{"compound": "O-site N dopant in a-InGaZnO₄ (3 K/ps quench)", "system": "at an O site originally bonded to Ga at 1.85 Å, Zn at 2.03 Å, Zn at 2.07 Å, Zn at 2.09 Å", "method": "HISS", "remark": "a learned potential made the glass; not checked against measurements, and a related check on crystals missed; one site in one model", "(-/+) defect level below the bottom of the conduction band [eV]": 1.30, "(-/+) defect level above the top of the valence band [eV]": 2.29}
{"compound": "amorphous SiO₂ (densified)", "system": "one triplet O2 molecule, at one cell's bottleneck, in a ring of 7 Si and 7 O atoms, centred 1.87 Å from the nearest atom of the undisturbed glass, closest contact O to O 2.36 Å", "method": "transition-state theory on r2SCAN+rVV10", "remark": "not checked against measurements; the glass is a bond-switching model; the search can miss sites where the gas takes an electron or reacts; uncertain by an order of magnitude or more; a real film may be far more permeable", "decadic logarithm of the gas permeability coefficient in mol·m⁻¹·s⁻¹·Pa⁻¹ for that cell at infinite dilution and 25 °C": -48.7, "decadic logarithm of the gas permeability coefficient in mol·m⁻¹·s⁻¹·Pa⁻¹ for that cell at infinite dilution and 200 °C": -36.6, "decadic logarithm of the gas permeability coefficient in mol·m⁻¹·s⁻¹·Pa⁻¹ for that cell at infinite dilution and 400 °C": -30.4, "decadic logarithm of the gas permeability coefficient in mol·m⁻¹·s⁻¹·Pa⁻¹ for that cell at infinite dilution and 900 °C": -24.0}